At the optB86b-vdW on r2SCAN geometries level, Re migration by the interstitial mechanism in VN (space group P-6m2) (remark: not checked against measurements; a lower path may be missing) shows an Em (3D) of 2.48 eV and a dissolution energy of Re at the rate-limiting saddle point (reference: bulk rhenium) of 13.84 eV. According to DFT-r2SCAN, Ag hopping between interstitial positions in monoclinic ZrO2 (space group P21/c) (path: the lowest for long-range travel, charge +2) (remark: not checked against measurements) has a migration energy ΔEm of 2.68 eV. According to DFT-r2SCAN, Ca hopping between interstitial positions in AlAs (path: the lowest for long-range travel, charge +2) (remark: not checked against measurements) has a migration energy ΔEm of 1.50 eV, an activation volume for migration (positive when the barrier increases with pressure) of 7.1 Å3, a slope of migration energy vs. tensile biaxial strain in the (001) plane of -35 meV/%, a (∂Em/∂ε)_min over orientations, uniaxial stress along [110], tension positive of -65 meV/% and a (∂Em/∂ε)_max over orientations, uniaxial stress along [110], tension positive of 31 meV/%. At the optB86b-vdW on r2SCAN geometries level, Ta hopping between interstitial positions in TiSi2 (space group Cmcm) (a < c < b) (remark: not checked against measurements) shows a migration barrier within the (010) plane of 2.00 eV, an Em (3D) of 3.23 eV, a dissolution energy of Ta at the rate-limiting saddle point (reference: bulk tantalum) of 6.51 eV, a ΔE (true interstitial − most stable form, on a host atom's site) of 0.73 eV and an interstitial migration energy Em along a path that never takes a substitutional site of 1.32 eV. According to PBEsol on r2SCAN geometries, Li diffusion by exchange with a vacancy in NbN (space group P-6m2) (substitutional on the Nb site, paired with V_Nb) (remark: not checked against measurements; activation energies built on it missed their lab check) has a migration barrier within the (001) plane of 2.21 eV, an upper bound on the migration barrier for three-dimensional diffusion of 3.89 eV and a peak energy of the highest impurity–vacancy exchange step, measured from the most strongly bound impurity–vacancy pair of 0.43 eV. At the RPBE level, diffusion of the pair of substitutional B and a vacancy on Si sites in bulk C11b MoSi2 (remark: not checked against measurements) shows an activation barrier for migration of 0.55 eV. At the DFT-r2SCAN level, diffusion of the interstitial B along the Σ5 (210)[001] symmetric tilt grain boundary in CsCl-type NiAl (remark: not checked against measurements) shows an energy barrier to migration along [001] of 1.59 eV, an energy barrier to migration along [1-20] of 2.35 eV, an excess migration barrier over bulk for the easiest direction of 1.33 eV and a migration barrier in the easiest direction minus the bulk's, plus the segregation energy of -1.94 eV. According to PBEsol on r2SCAN geometries, Ag hopping between interstitial positions in Ta (space group P42/mnm) (remark: not checked against measurements; a lower path may be missing; activation energies built on it missed their lab check) has an activation energy for migration in the [001] direction of 0.94 eV and an Em (3D) of 1.16 eV. According to DFT-PBEsol, diffusion of the Ti vacancy along the Σ17 (410)[001] symmetric tilt grain boundary in rock-salt TiN (remark: not checked against measurements) has an energy barrier to migration along [001] of 3.07 eV, an energy barrier to migration along [1-40] of 3.71 eV, an excess migration barrier over bulk for the easiest direction of -0.95 eV and a migration barrier in the easiest direction minus the bulk's, plus the segregation energy of -1.50 eV. According to DFT-r2SCAN, Li hopping between interstitial positions in TaN (space group P-6m2) (remark: not checked against measurements) has an Em (3D) of 5.60 eV and a dissolution energy of Li at the rate-limiting saddle point (reference: bulk lithium) of 8.78 eV. According to DFT-r2SCAN, Ag hopping between interstitial positions in Ta2AlC (space group P63/mmc) (remark: not checked against measurements) has a migration barrier within the (001) plane of 0.34 eV and a dissolution energy of Ag at the rate-limiting saddle point (reference: bulk silver) of 2.66 eV. At the DFT-r2SCAN level, diffusion of the Co self-interstitial along the coincidence interface of B20 CoSi(001) with Ti(0001) (6:15 interface supercell, azimuthal rotation 0°, misfit strain of 3.4% and -0.5% taken up by Ti) (remark: this method missed its lab check; an idealized interface; the host has moments that may be an artifact; not relaxed in its magnetic state; r2SCAN probably overstates its magnetism; may not be fully relaxed; the interface was relaxed in a higher electronic state) shows an energy barrier to migration along [100] of 1.72 eV, an energy barrier to migration along [010] of 1.86 eV, an excess migration barrier over bulk for the easiest direction of 0.33 eV and a migration barrier in the easiest direction minus the bulk's, plus the segregation energy of -4.40 eV. At the DFT-r2SCAN level, Na diffusion by exchange with a vacancy in Hf (space group P63/mmc) (substitutional on the Hf site, paired with V_Hf) (remark: not checked against measurements) shows an Em (3D) of 1.13 eV, a peak energy of the highest impurity–vacancy exchange step, measured from the most strongly bound impurity–vacancy pair of 0.41 eV and an Eb(solute–vacancy), with Eb > 0 for attraction of 0.20 eV. At the PBEsol on r2SCAN geometries level, vanadium diffusion by exchange with a vacancy in WC (space group P-6m2) (substitutional on the W site, paired with V_W) (remark: not checked against measurements; activation energies built on it missed their lab check) shows a migration barrier within the (001) plane of 3.80 eV, an upper bound on the migration barrier for three-dimensional diffusion of 4.24 eV and a peak energy of the highest impurity–vacancy exchange step, measured from the most strongly bound impurity–vacancy pair of 2.89 eV. According to RPBE on r2SCAN geometries, Cd diffusion by exchange with a vacancy in IrSi (space group Pnma) (Si-substitutional, in a pair with V_Si, axes chosen so that c > a > b) (remark: not checked against measurements; an upper bound; activation energies built on it missed their lab check) has an activation energy for migration in the [010] direction of 1.37 eV, an upper-bound migration barrier for diffusion in the (001) plane of 1.93 eV, an upper bound on the migration barrier for three-dimensional diffusion of 2.21 eV and a peak energy of the highest impurity–vacancy exchange step, measured from the most strongly bound impurity–vacancy pair of 0.36 eV. According to DFT-r2SCAN, Ar hopping between interstitial positions in MgO (path: the lowest for long-range travel, charge 0) (remark: not checked against measurements) has a migration energy ΔEm of 0.49 eV.